Calculations on BaAs (Immm, #71) with r2SCAN+rVV10 yield a bulk modulus of 34 GPa. With DFT (r2SCAN), we obtain for Hf2CoRh (P4/mmm, #123) a bulk modulus of 171 GPa. With DFT (r2SCAN), we obtain for Y4Ru3Pd (P4/mmm, #123) a bulk modulus of 114 GPa. With DFT (r2SCAN), we obtain for BaMg5 (P6/mmm, #191) a bulk modulus of 29 GPa. Calculations on CrPt2Cu (I4/mmm, #139) with DFT (r2SCAN) yield a bulk modulus of 207 GPa. With DFT (r2SCAN), we obtain for Ca2Pd4SnGe3 (P-4m2, #115) a bulk modulus of 97 GPa. Calculations on TbPd2Si (Pnma, #62) with DFT (r2SCAN) yield a bulk modulus of 136 GPa. With r2SCAN+rVV10, we obtain for WTe2 (P-6m2, #187) a bulk modulus of 38 GPa. With DFT (r2SCAN), we obtain for Y8NiCu2 (C2/m, #12) a bulk modulus of 53 GPa. Calculations on Ta2FePtSn2 (I-42d, #122) with DFT (r2SCAN) yield a bulk modulus of 182 GPa. Calculations on LiLa2HO3 (Immm) with DFT (r2SCAN) yield a bulk modulus of 133 GPa. With r2SCAN+rVV10, we obtain for C9H16N2O3 (P-1, #2) a bulk modulus of 15 GPa. With DFT (r2SCAN), we obtain for CaAgAu (C2/m, #12) a bulk modulus of 66 GPa. With r2SCAN+U, we obtain for CeAsO4 (P21/c, #14) a bulk modulus of 107 GPa. Calculations on SrCoOSe (P63mc, #186) with DFT (r2SCAN) yield a bulk modulus of 64 GPa. With r2SCAN+U, we obtain for MnBO3 (P-1, #2) a bulk modulus of 164 GPa.